DFT results

compound, space group, case, method, remark, result
pre-reactive complex for the silylation reaction IrCl3 + SiH2Cl2 → Ir(SiHCl2)Cl2 + HCl in the gas phase, -, triplet, PBE0-D3(BJ)//ωB97X-D3(BJ), not checked against measurements; strong spin-orbit coupling is left out, "H(298 K) − ΣH(free reactants, 298 K) -116.6 kJ/mol"
"splitting of Ni acetylacetonate, Ni(acac)*, into Ni* and acac* on Ni/Si-terminated NiSi(111)", -, acac: acetylacetonate, harmonic transition-state theory on optB88-vdW//rev-vdW-DF2, the same calculation in rev-vdW-DF2 missed its lab check on barriers; no saddle was found on the path, "log10(kf/s⁻¹) at 200 °C 11.9; log10(kf/s⁻¹) at 300 °C 12.2; log10(kf/s⁻¹) at 400 °C 12.5; log10 of the reverse rate constant in s⁻¹ at 300 °C, per site at unit coverages 9.6"
"surface reaction H2O* → OH* + H* over PtSi(011), Si-terminated, axes b < a < c, with a preadsorbed Si density of 15.8 per nm²", -, 1.58 nm² cell, harmonic transition-state theory on rev-vdW-DF2, this method missed its lab check on clean surfaces' barriers; the surface itself rearranges; the search may have missed a lower arrangement of the layer, log10(kf/s⁻¹) at 200 °C 12.5; log10(kf/s⁻¹) at 300 °C 12.5; log10(kf/s⁻¹) at 400 °C 12.5; log10 of the reactive sticking probability at 300 °C -1.1
clean CoSi2(111) (Si-Co-Si trilayer at the surface) after uptake of 16.4 O/nm², -, "reaction O(g) → O(surface), 1.10 nm² cell", r2SCAN+rVV10, "not checked against measurements; a rebuilt layer, which a real surface needn't reach; the slab may be too thin", "coverage-averaged reaction energy, 0 → this coverage -7.09 eV"
a-GaZnO (Ga:Zn = 2:1), -, "O atom (bonded to 2 Ga and 1 Zn; 3.18 Å from the defect) at interstitial H (charge -1; as H on metal; nearest metals Zn at 1.7 Å, Ga at 1.7 Å, Ga at 2.8 Å, Ga at 3.0 Å and Ga at 3.4 Å)", HSE06 on r2SCAN geometries, such values missed their lab check; a learned potential made the glass; usually not the lowest form at this charge, ¹⁷O quadrupole coupling constant (C_Q) 5.48 MHz
a-InZnO (In:Zn = 5:1), -, "Zn atom (neighbours O at 1.95, 2.00 and 2.07 Å; H at 1.65 Å; nearest metal In at 3.10 Å; 1.65 Å from the defect) at an O vacancy holding two H (charge 0; as two H on metals; the missing O was bonded to 2 In and 1 Zn; nearest metals Zn at 2.0 Å, In at 2.2 Å, In at 2.5 Å, Zn at 2.7 Å and In at 3.5 Å)", r²SCAN, not checked against measurements; a learned potential made the glass; includes a lasting rearrangement of the glass; with the core hole its sign may differ, initial-state contribution to the Zn 1s binding energy shift from the average over Zn atoms in the defect-free film 0.56 eV; initial-state Zn 1s core-level binding energy shift relative to the same atom in the defect-free structure 0.64 eV
"OH-covered monoclinic HfO2(-111) (2.3 terminal OH nm⁻², 2.3 bridging OH nm⁻²)", -, "band of the bend of OH bonded to two Hf (the lower in wavenumber of 2 such; 2 modes per cell) at the reacting site before the step O-H* + SiCl4 → O-SiCl3* + HCl, 1.3 nm² cell", GGA-PBEsol, not checked against measurements, absolute IR intensity A per cell (E-field perpendicular to the surface) 43 km/mol
"SiO2(101) (α-cristobalite, 4.9 single silanols/nm²)", -, "band of the Si-O stretch of O bonded to Hf and Si (mixed with the Hf-O stretch of O bonded to Hf and Si; one mode per cell) at the reacting site before the step Hf-O-H* + GaMe3 → Hf-O-GaMe2* + CH4 (earlier: HfCl4 binds at O-H and loses Cl as HCl, then H2O replaces the grafted group's Cl with OH, releasing HCl (three times)), 1.6 nm² cell", r2SCAN+rVV10, not checked against measurements, absolute IR intensity A per cell (E-field perpendicular to the surface) 380 km/mol
Mg on Ru's site in amorphous Ru80P20, -, mean over sites, PBEsol on r2SCAN geometries, not checked against measurements; a learned potential made the glass, E_sub with μ_Mg and μ_Ru set to the bulk elements -0.18 eV
non-crystalline In–Ga–Zn oxide with [In]:[Ga]:[Zn] = 3:2:1, -, "O atom (bonded to 2 In and 1 Ga; 3.16 Å from the defect) at an O vacancy (charge 0; the missing O was bonded to 1 In and 2 Ga; nearest metals In at 1.7 Å, Ga at 1.8 Å, Ga at 2.6 Å, Ga at 3.1 Å and In at 3.8 Å)", LAK on r2SCAN geometries, such values missed their lab check; a learned potential made the glass, ¹⁷O quadrupole coupling constant (C_Q) 3.70 MHz
splitting of surface-bound Mo(N(CH3)2)4 into the adsorbates Mo(CH3NCH2)(N(CH3)2)3 and H on the (321) face of molybdenum carrying 10.8 preadsorbed oxygen atoms per nm², -, 1.67 nm² cell, RPBE//rev-vdW-DF2, "the layer rearranges into a higher form than its reference, and a lower one may exist", forward activation barrier from the adsorbed reactant 0.72 eV; transition-state energy referenced to the vapor-phase reactant 0.81 eV; ΔETS relative to the clean surface (gas-phase reference for both) 1.18 eV
Si3Ge (P-4m2) with P on 0.521% of the Si sites (1.9×10²⁰ cm⁻³), -, "ordered alloy, periodic array of neutral dopants, site beside 4 Si, at the undoped r2SCAN lattice, site symmetry -42m, no spin-orbit coupling", r²SCAN, "not checked against measurements; another form is close in energy, and other methods may prefer it", "VBM shift upon doping, with host-core alignment -0.010 eV; unfolded weight at the valence band edge Ev 98 %; P character of the VBM 0.2 %; CBM shift upon doping, with host-core alignment -0.015 eV; band-unfolding weight of the CBM state 100 %; P-projected weight of the conduction-band edge 0.4 %"
"SiH2I2(ads) on C54-TiSi2(111) (Si-term., 5.9 I/nm² preadsorbed)", -, 1.36 nm² cell, rev-vdW-DF2, the layer has a lower arrangement that the search missed, net QTAIM charge on the adsorbate 0.02 e; work-function difference between the surface with and without the adsorbate -0.15 eV; maximum harmonic vibrational wavenumber of the adsorbate 2196 1/cm
amorphous W36Si14N50 with one W atom replaced by Zr, -, mean over sites, RPBE on r2SCAN geometries, not checked against measurements; a learned potential made the glass, E_sub with μ_Zr and μ_W set to the bulk elements -2.24 eV
a shorted capacitor of tetragonal (P42/nmc) ZrO2 (100) between Rh(110) electrodes, -, "8 cation planes thick, clamped to the polar phase's lattice, pseudocubic indices, fourfold axis in the plane along the polar phase's long axis, fcc Rh strained to fit the film, abrupt single-domain model, at the narrower of its two interfaces", r2SCAN+rVV10, not checked against measurements; the film reconstructed here, "areal density of O(film)–Rh(electrode) contacts 7.5 per nm²; minimum d(O–Rh) across the interface (film O, electrode Rh) 2.00 Å; avg. contact length, film O to electrode Rh 2.03 Å; areal density of Zr(film)–Rh(electrode) contacts 15.0 per nm²; minimum d(Zr–Rh) across the interface (film Zr, electrode Rh) 2.86 Å; avg. contact length, film Zr to electrode Rh 3.18 Å"
"Y/H co-substituted polar orthorhombic HfO2, Y at 6.25% of the cation sublattice and H at 3.12% of the anion sublattice", -, "stress-free, one quasi-random Hf30Y2O62H2 cell, single domain, axis 1 the long one and 3 along the polarization as counted from fluorite", r2SCAN+rVV10, not checked against measurements, "33 component of the piezoelectric strain tensor d -2.1 pm/V; 31 component of the piezoelectric strain tensor d -2.2 pm/V; 32 component of the piezoelectric strain tensor d -1.9 pm/V; 15 component of the piezoelectric strain tensor d -2.1 pm/V; 24 component of the piezoelectric strain tensor d 6.2 pm/V; d33,f piezo coefficient of a clamped thin film (c-axis direction) -3.43 pm/V"
CuAu-I ordered In0.5Ga0.5As, -, "Te dopant on an As site neighboring an As vacancy, In and Ga in alternate (001) planes (the real alloy is mostly random), charge 0", r²SCAN, "such values missed their lab check, which had only other elements; one k-point can split like atoms by about 0.3 eV", In 3d EB(defective) − EB(pristine) in the initial-state picture for an atom 4.6 Å from the defect centre -0.19 eV; In 3d EB(defective) − EB(pristine) in the initial-state picture for an atom 4.7 Å from the defect centre 0.18 eV; Ga 2p EB(defective) − EB(pristine) in the initial-state picture for an atom 4.7 Å from the defect centre 0.11 eV
pristine ruthenium (0001) surface, -, "one impact of a neutral 25 eV F atom, incident along the normal, on a line that passes 0.77 Å from Ru at the top and 1.30 Å from Ru 2.0 Å below the top, slab at 0 K, at the moment of the greatest force on the projectile", r²SCAN, "not checked against measurements; one trajectory, not a mean", potential energy referenced to the undisturbed surface and a distant projectile 13.91 eV
gas-phase oxidative addition Rh(hfac)(CO)2 + N2H4 → Rh(hfac)(NH2)2(CO)2, -, hfac: hexafluoroacetylacetonate, transition-state theory with Eckart tunneling on PBE0-D3(BJ)//ωB97X-D3(BJ), the same calculation in ωB97M-V missed its lab check on rates; spin-contaminated; may be far slower at low pressure, log₁₀ of the rate coefficient in cm³ molecule⁻¹ s⁻¹ at 100 °C in the high-pressure limit -41.1; log₁₀ of the rate coefficient in cm³ molecule⁻¹ s⁻¹ at 200 °C in the high-pressure limit -35.4; log₁₀ of the rate coefficient in cm³ molecule⁻¹ s⁻¹ at 300 °C in the high-pressure limit -31.7; log₁₀ of the rate coefficient in cm³ molecule⁻¹ s⁻¹ at 400 °C in the high-pressure limit -29.0
the reaction SiH3CH3* → SiH2CH3* + H* on Ni-terminated δ-Ni2Si(100) (axes b < a < c) precovered with 5.7 CO per nm², -, 1.05 nm² cell, harmonic transition-state theory on optB88-vdW//rev-vdW-DF2, "the same calculation in rev-vdW-DF2 missed its lab check on clean surfaces' barriers; the layer rearranges into a higher form than its reference, and a lower one may exist; no saddle was found on the path", "log10(kf/s⁻¹) at 200 °C 12.4; log10(kf/s⁻¹) at 300 °C 12.6; log10(kf/s⁻¹) at 400 °C 12.8; log10 of the reverse rate constant in s⁻¹ at 300 °C, per site at unit coverages 13.1; decadic logarithm of the reactive sticking coefficient at 300 °C in the absence of blocking by the layer 0.0"
Ta(110) with a terrace F density of 3.3 per nm², -, "etch step *TaF2 + *F → TaF3(g) (the Ta is an adatom, and takes F from the terrace), 1.23 nm² cell", transition-state theory on rev-vdW-DF2//r2SCAN+rVV10, not checked against measurements; the products lie above the transition state, log10 of the rate constant for crossing the barrier (in s⁻¹) at 25 °C -4.0; log10 of the rate constant for crossing the barrier (in s⁻¹) at 250 °C 3.2; log10 of the rate constant for crossing the barrier (in s⁻¹) at 600 °C 7.0
TaN (tantalum mononitride), P-62m, "Au dopant on a N site, rich limits set by the pure elements or spontaneous vacancies, ignoring other compounds", r²SCAN, not checked against measurements; may not be converged with the cell's size, heat of solution of bulk gold at the Ta-rich limit 7.12 eV; heat of solution of bulk gold at the N-rich limit 9.82 eV
F/Si(111) with one F atop every surface Si atom, -, "recoil ejection of Si from the surface, kick along the outward normal to the Si atom, which has 4 Si-Si bonds to the surface and lies 2.36 Å below the highest atom, 1.15 nm² cell at 0 K, one trajectory after a recoil of 13.01 eV", r2SCAN molecular dynamics, -, normal translational energy En of Si at time 54.51 fs 2.47 eV; normal translational energy En of Si at time 66.34 fs 1.63 eV; normal translational energy En of Si at time 84.5 fs 0.81 eV; normal translational energy En of Si at time 110.65 fs 0.30 eV
the gas-phase ligand exchange MoH2(EtCp)2 + SiH2Cl2 → MoH(EtCp)2Cl + SiH3Cl, -, -, PW6B95-D3(BJ)//ωB97X-D3(BJ), not checked against measurements, molar reaction enthalpy ΔrH at T = 298 K 22.2 kJ/mol